First-principles data

Compound	Symmetry	Method	Hole effective mass along c [mₑ]
C10H18P2Sn	C2/c	r²SCAN+rVV10	0.68